Simulation summary

Within harmonic transition-state theory on RPBE//rev-vdW-DF2, the dissociation step *CH₂C(C)CH → *CH₂CCH + *C on the (101̄1) facet of Ru is found to have a log10 of the forward rate constant in s⁻¹ (200 °C) of 1.5, a log10 of the forward rate constant in s⁻¹ (300 °C) of 3.6, a log10 of the forward rate constant in s⁻¹ (400 °C) of 5.1 and a log10 of the backward rate constant in s⁻¹ (300 °C, per site at unit coverages) of -3.0.

Within harmonic transition-state theory on rev-vdW-DF2, CH₂CH* → C₂H₂* + H* on the Si-terminated Mo₃Si(110) surface (remark: this method missed its lab check on barriers) is found to have a log10 of the forward rate constant in s⁻¹ (200 °C) of 6.9, a log10 of the forward rate constant in s⁻¹ (300 °C) of 8.0, a log10 of the forward rate constant in s⁻¹ (400 °C) of 8.7 and a log10 of the backward rate constant in s⁻¹ (300 °C, per site at unit coverages) of 10.1.

H₂O(ads) → OH(ads) + H(ads) on Mo(110) at a Br precoverage of 6.2 nm⁻² (slab area 1.12 × 10⁻¹⁴ cm² per cell) was studied in harmonic transition-state theory on rev-vdW-DF2 (remark: this method missed its lab check on clean surfaces' barriers), where its log10 of the forward rate constant in s⁻¹ (200 °C) equals 8.1, its log10 of the forward rate constant in s⁻¹ (300 °C) equals 8.9, its log10 of the forward rate constant in s⁻¹ (400 °C) equals 9.5 and its log10 of the backward rate constant in s⁻¹ (300 °C, per site at unit coverages) equals -1.0.

the W(CH₃)₅* fragmentation step giving W(CH₃)₄* + CH₃* on an W(110) slab was studied in harmonic transition-state theory on optB88-vdW//rev-vdW-DF2 (remark: the same calculation in rev-vdW-DF2 missed its lab check on barriers; no saddle, as the path falls straight to the products), where its log10 of the forward rate constant in s⁻¹ (200 °C) equals 12.6, its log10 of the forward rate constant in s⁻¹ (300 °C) equals 12.7, its log10 of the forward rate constant in s⁻¹ (400 °C) equals 12.7 and its log10 of the backward rate constant in s⁻¹ (300 °C, per site at unit coverages) equals 5.7.

the H-transfer step from adsorbed CH₂CH to the Ni(111) surface, CH₂CH* → CH₂C* + H* was studied in harmonic transition-state theory on RPBE//rev-vdW-DF2, where its log10 of the forward rate constant in s⁻¹ (200 °C) equals 10.4, its log10 of the forward rate constant in s⁻¹ (300 °C) equals 10.9, its log10 of the forward rate constant in s⁻¹ (400 °C) equals 11.3 and its log10 of the backward rate constant in s⁻¹ (300 °C, per site at unit coverages) equals 7.6.

Within harmonic transition-state theory on RPBE//rev-vdW-DF2, the elementary step SiF₄* → SiF₃* + F* at the Ni/Si-terminated (111) surface of NiSi is found to have a log10 of the forward rate constant in s⁻¹ (200 °C) of 2.1, a log10 of the forward rate constant in s⁻¹ (300 °C) of 3.8, a log10 of the forward rate constant in s⁻¹ (400 °C) of 4.9, a log10 of the backward rate constant in s⁻¹ (300 °C, per site at unit coverages) of -3.8 and a log10 of the reaction probability per collision from the gas (300 °C) of -12.1.

the reaction Me-amd* → CH3NC(CH3)NCH2* + H* on Ru/Si-terminated CsCl-type RuSi(110) (Me-amd: N,N'-dimethylacetamidinate) was studied in harmonic transition-state theory on r2SCAN+rVV10//rev-vdW-DF2 (remark: the same calculation in rev-vdW-DF2 missed its lab check on barriers), where its log10 of the forward rate constant in s⁻¹ (200 °C) equals 3.0, its log10 of the forward rate constant in s⁻¹ (300 °C) equals 4.8, its log10 of the forward rate constant in s⁻¹ (400 °C) equals 6.1 and its log10 of the backward rate constant in s⁻¹ (300 °C, per site at unit coverages) equals 8.4.

Within harmonic transition-state theory on r2SCAN+rVV10//rev-vdW-DF2, loss of one H atom from adsorbed CH₂NCH₂ to the surface, forming CH₂NCH* and H*, on Si-terminated MoSi₂(112) in the tetragonal phase (remark: the same calculation in rev-vdW-DF2 missed its lab check on barriers) is found to have a log10 of the forward rate constant in s⁻¹ (200 °C) of 1.8, a log10 of the forward rate constant in s⁻¹ (300 °C) of 3.8, a log10 of the forward rate constant in s⁻¹ (400 °C) of 5.2 and a log10 of the backward rate constant in s⁻¹ (300 °C, per site at unit coverages) of 5.2.

Within harmonic transition-state theory on optB88-vdW//rev-vdW-DF2, the elementary step AlH₂* → AlH* + H* at the Al/Ni-terminated (110) surface of NiAl (remark: the same calculation in rev-vdW-DF2 missed its lab check on barriers) is found to have a log10 of the forward rate constant in s⁻¹ (200 °C) of 12.2, a log10 of the forward rate constant in s⁻¹ (300 °C) of 12.3, a log10 of the forward rate constant in s⁻¹ (400 °C) of 12.5 and a log10 of the backward rate constant in s⁻¹ (300 °C, per site at unit coverages) of 11.6.

Within harmonic transition-state theory on rev-vdW-DF2, the reaction CH3C(CH)O* → CH3C(C)O* + H* on Cu(111) (remark: this method missed its lab check on barriers) is found to have a log10 of the forward rate constant in s⁻¹ (200 °C) of -0.7, a log10 of the forward rate constant in s⁻¹ (300 °C) of 1.8, a log10 of the forward rate constant in s⁻¹ (400 °C) of 3.5 and a log10 of the backward rate constant in s⁻¹ (300 °C, per site at unit coverages) of 8.0.

the reaction Al(acac)(CH3)2* → Al(acac)(CH3)* + CH3* on Al-terminated θ-CuAl2(001) (acac: acetylacetonate) was studied in harmonic transition-state theory on RPBE//rev-vdW-DF2, where its log10 of the forward rate constant in s⁻¹ (200 °C) equals 5.6, its log10 of the forward rate constant in s⁻¹ (300 °C) equals 6.8, its log10 of the forward rate constant in s⁻¹ (400 °C) equals 7.6, its log10 of the backward rate constant in s⁻¹ (300 °C, per site at unit coverages) equals 3.1 and its log10 of the reaction probability per collision from the gas (300 °C) equals -11.8.

Within harmonic transition-state theory on optB88-vdW//rev-vdW-DF2, the elementary step CHOH* → HCO* + H* at the N/Ti-terminated (100) surface of TiN (remark: the same calculation in rev-vdW-DF2 missed its lab check on barriers) is found to have a log10 of the forward rate constant in s⁻¹ (200 °C) of 8.1, a log10 of the forward rate constant in s⁻¹ (300 °C) of 8.9, a log10 of the forward rate constant in s⁻¹ (400 °C) of 9.5 and a log10 of the backward rate constant in s⁻¹ (300 °C, per site at unit coverages) of 6.0.

the reaction Ir(CH2CHCHCH2)(Cp)* → Ir(Cp)* + CH2CHCHCH2* on Ir(111) was studied in harmonic transition-state theory on optB88-vdW//rev-vdW-DF2 (remark: the same calculation in rev-vdW-DF2 missed its lab check on barriers; only an estimate, as no saddle converged), where its log10 of the forward rate constant in s⁻¹ (200 °C) equals 6.4, its log10 of the forward rate constant in s⁻¹ (300 °C) equals 7.5, its log10 of the forward rate constant in s⁻¹ (400 °C) equals 8.2, its log10 of the backward rate constant in s⁻¹ (300 °C, per site at unit coverages) equals -19.4 and its log10 of the reaction probability per collision from the gas (300 °C) equals -1.3.

*Ta(CH₃)₃Cl₂ + *AlI₂ → *Ta(CH₃)₃Cl + *AlClI₂ on Al-terminated Al₃Ta(110) was studied in harmonic transition-state theory on rev-vdW-DF2 (remark: this method missed its lab check on barriers; an adsorbed state has a lower form, perhaps behind a barrier; only an estimate, as no saddle converged), where its log10 of the forward rate constant in s⁻¹ (200 °C, per site at unit coverages) equals 10.0, its log10 of the forward rate constant in s⁻¹ (300 °C, per site at unit coverages) equals 10.5 and its log10 of the forward rate constant in s⁻¹ (400 °C, per site at unit coverages) equals 10.9.

Within harmonic transition-state theory on RPBE//rev-vdW-DF2, the reaction PF3* → PF2* + F* on Ni-terminated δ-Ni2Si(100) (axes b < a < c) is found to have a log10 of the forward rate constant in s⁻¹ (200 °C) of -1.3, a log10 of the forward rate constant in s⁻¹ (300 °C) of 1.2, a log10 of the forward rate constant in s⁻¹ (400 °C) of 2.9, a log10 of the backward rate constant in s⁻¹ (300 °C, per site at unit coverages) of 1.3 and a log10 of the reaction probability per collision from the gas (300 °C) of -5.8.

Within harmonic transition-state theory on optB88-vdW//rev-vdW-DF2, the reaction C2H2* → 2 CH* on Rh(111) precovered with 11.9 O per nm² (1.01 nm² cell) (remark: the same calculation in rev-vdW-DF2 missed its lab check on clean surfaces' barriers; the layer rearranges into a higher form than its reference, and a lower one may exist) is found to have a log10 of the forward rate constant in s⁻¹ (200 °C) of -3.3, a log10 of the forward rate constant in s⁻¹ (300 °C) of -0.5, a log10 of the forward rate constant in s⁻¹ (400 °C) of 1.6 and a log10 of the backward rate constant in s⁻¹ (300 °C, per site at unit coverages) of 0.1.